First-principles data

| crystal | symmetry | method | remark | density of electronic states g(E) within roughly 0.2 eV on either side of the Fermi level [states/eV per atom] |
|---|---|---|---|---|
| HfTiCu | No. 123 | BEEF-vdW | doubtful: the average over energy may be far from the value at the Fermi level itself, and can even change the other way | 0.606 |
| cubic BaNbO$_3$ | - | DFT (LDA) | - | 0.232 |